Simulation summary

MoCl5 adsorbed on a full inhibitor layer of dichlorodimethylsilane (bound by SiMe2Cl2 + H* → SiC2H6Cl* + HCl; 2.6 per nm²), less one molecule per cell, on amorphous Si3N4 with surface densities of 4.3 NH2 and 4.3 NH per nm² (lateral cell area: 1.16 nm²) was studied in transition-state theory on HSE06-D3(BJ)//r2SCAN+rVV10 (remark: not checked against measurements; one patch of a glass that a learned potential made; the slab has a lower form; with estimated vibrations), where its Arrhenius desorption activation energy of the intact molecule at 400 °C equals 1.38 eV, its lg(k_des/s⁻¹), molecular desorption, T = 250 °C equals 5.7, its lg(k_des/s⁻¹), molecular desorption, T = 400 °C equals 8.7 and its lg(k_des/s⁻¹), molecular desorption, T = 550 °C equals 10.6. Within transition-state theory on ωB97M-V//r2SCAN+rVV10, (cyclopentadienyl)indium adsorbed on OH-terminated amorphous SiO2 (4.1 OH nm⁻²) (lateral cell area: 1.45 nm²) (remark: not checked against measurements; one patch of a glass that a learned potential made; the reference surface relaxed to a lower form; the slab has a lower form) is found to have an Arrhenius desorption activation energy of the intact molecule at 250 °C of 0.78 eV, a lg(k_des/s⁻¹), molecular desorption, T = 150 °C of 6.7, a lg(k_des/s⁻¹), molecular desorption, T = 250 °C of 8.5, a lg(k_des/s⁻¹), molecular desorption, T = 350 °C of 9.7 and a lg(k_des/s⁻¹), molecular desorption, T = 450 °C of 10.5. Bis(cyclopentadienyl)dimethylhafnium adsorbed on a full inhibitor layer of bis(dimethylamino)dimethylsilane (bound by SiMe2(NMe2)2 → SiC4H12N* + C2H6N*; 1.3 per nm²) on clean W(110) (lateral cell area: 1.48 nm²) was studied in transition-state theory on r2SCAN+rVV10 (remark: not checked against measurements; with estimated vibrations), where its Arrhenius desorption activation energy of the intact molecule at 250 °C equals 0.64 eV, its log10 of the attempt frequency for molecular desorption in s⁻¹ at 250 °C equals 17.8, its lg(k_des/s⁻¹), molecular desorption, T = 150 °C equals 10.1, its lg(k_des/s⁻¹), molecular desorption, T = 250 °C equals 11.6 and its lg(k_des/s⁻¹), molecular desorption, T = 350 °C equals 12.6. RuO4 adsorbed on a full inhibitor layer of HCOOH (bound by HCOOH → CHO2* + ½ H2; 7.6 per nm²), less one molecule per cell, on bare Ru(0001) (1.57 nm² cell) was studied in transition-state theory on rev-vdW-DF2//r2SCAN+rVV10 (remark: not checked against measurements; the inhibitors move aside, over an unknown barrier; with estimated vibrations), where its Arrhenius desorption activation energy of the intact molecule at 250 °C equals 2.11 eV, its lg(k_des/s⁻¹), molecular desorption, T = 150 °C equals -7.4, its lg(k_des/s⁻¹), molecular desorption, T = 250 °C equals -2.6 and its lg(k_des/s⁻¹), molecular desorption, T = 350 °C equals 0.7. Within transition-state theory on rev-vdW-DF2//r2SCAN+rVV10, RuO4 adsorbed on a full inhibitor layer of butanal (bound by butanal → C4H7O* + ½ H2; 5.6 per nm²) on bare TiN(100) slab (lateral cell area: 1.78 nm²) (remark: not checked against measurements; each molecule is taken to wait as the bound ion; the adsorbed precursor is ionized, so this holds only at about one per cell; with estimated vibrations) is found to have an Arrhenius desorption activation energy of the intact molecule at 250 °C of 0.74 eV, a lg(k_des/s⁻¹), molecular desorption, T = 150 °C of 6.6, a lg(k_des/s⁻¹), molecular desorption, T = 250 °C of 8.3 and a lg(k_des/s⁻¹), molecular desorption, T = 350 °C of 9.4. Acetic acid adsorbed on OH-terminated amorphous HfO2 (6.7 OH nm⁻²) (lateral cell area: 1.19 nm²) was studied in transition-state theory on HSE06-D3(BJ)//r2SCAN+rVV10 (remark: not checked against measurements; one patch of a glass that a learned potential made), where its Arrhenius desorption activation energy of the intact molecule at 250 °C equals 1.24 eV, its lg(k_des/s⁻¹), molecular desorption, T = 150 °C equals 2.8, its lg(k_des/s⁻¹), molecular desorption, T = 250 °C equals 5.6, its lg(k_des/s⁻¹), molecular desorption, T = 350 °C equals 7.5 and its lg(k_des/s⁻¹), molecular desorption, T = 450 °C equals 8.9. Tetrakis(ethylmethylamido)hafnium adsorbed on adsorbate-free amorphous Al2O3 (lateral cell area: 1.11 nm²) was studied in transition-state theory on r2SCAN+rVV10 (remark: crowded by its periodic images; includes a rearrangement of the surface; one patch of a glass that a learned potential made), where its Arrhenius desorption activation energy of the intact molecule at 250 °C equals 4.35 eV, its log10 of the attempt frequency for molecular desorption in s⁻¹ at 250 °C equals 24.3, its lg(k_des/s⁻¹), molecular desorption, T = 150 °C equals -27.5, its lg(k_des/s⁻¹), molecular desorption, T = 250 °C equals -17.6, its lg(k_des/s⁻¹), molecular desorption, T = 350 °C equals -10.8 and its lg(k_des/s⁻¹), molecular desorption, T = 450 °C equals -6.0. Within transition-state theory on optB88-vdW//r2SCAN+rVV10, tetrakis(ethylmethylamido)hafnium adsorbed on amorphous WO3 with 4.1 OH per nm² (a model of tungsten's native oxide) (1.46 nm² cell) (remark: not checked against measurements; one patch of a glass that a learned potential made) is found to have an Arrhenius desorption activation energy of the intact molecule at 250 °C of 1.89 eV, a lg(k_des/s⁻¹), molecular desorption, T = 150 °C of -0.6, a lg(k_des/s⁻¹), molecular desorption, T = 250 °C of 3.8, a lg(k_des/s⁻¹), molecular desorption, T = 350 °C of 6.7 and a lg(k_des/s⁻¹), molecular desorption, T = 450 °C of 8.7. Within transition-state theory on optB88-vdW//r2SCAN+rVV10, bis(ethylcyclopentadienyl)ruthenium adsorbed on a full inhibitor layer of butylphosphonic acid (bound by BuPO3H2 + OH* → PC4H10O3* + H2O; 3.4 per nm²) on amorphous TiO2 with 4.1 OH per nm² (1.46 nm² cell) (remark: not checked against measurements; one patch of a glass that a learned potential made; with estimated vibrations) is found to have an Arrhenius desorption activation energy of the intact molecule at 250 °C of 1.08 eV, a lg(k_des/s⁻¹), molecular desorption, T = 150 °C of 5.4, a lg(k_des/s⁻¹), molecular desorption, T = 250 °C of 7.9 and a lg(k_des/s⁻¹), molecular desorption, T = 350 °C of 9.5. MoCl5 adsorbed on a full inhibitor layer of (dimethylamino)trimethylsilane (bound by SiMe3(NMe2) → SiC3H9* + C2H6N*; 1.3 per nm²), less one molecule per cell, on pristine C54-TiSi2(001) (lateral cell area: 1.57 nm²) was studied in transition-state theory on optB88-vdW//r2SCAN+rVV10 (remark: not checked against measurements; the inhibitors move aside, over an unknown barrier; the slab has a lower form; with estimated vibrations), where its Arrhenius desorption activation energy of the intact molecule at 400 °C equals 7.15 eV, its lg(k_des/s⁻¹), molecular desorption, T = 250 °C equals -49.6, its lg(k_des/s⁻¹), molecular desorption, T = 400 °C equals -34.2 and its lg(k_des/s⁻¹), molecular desorption, T = 550 °C equals -24.4. MoCl5 adsorbed on a full inhibitor layer of imidazole (bound by imidazole → C3H3N2* + ½ H2; 5.9 per nm²), less one molecule per cell, on clean Mo(110) (lateral cell area: 1.54 nm²) was studied in transition-state theory on r2SCAN+rVV10 (remark: not checked against measurements; each molecule is taken to wait as the bound ion; the adsorbed precursor is ionized, so this holds only at about one per cell; with estimated vibrations), where its Arrhenius desorption activation energy of the intact molecule at 400 °C equals 4.21 eV, its log10 of the attempt frequency for molecular desorption in s⁻¹ at 400 °C equals 16.8, its lg(k_des/s⁻¹), molecular desorption, T = 250 °C equals -23.7, its lg(k_des/s⁻¹), molecular desorption, T = 400 °C equals -14.7 and its lg(k_des/s⁻¹), molecular desorption, T = 550 °C equals -8.9.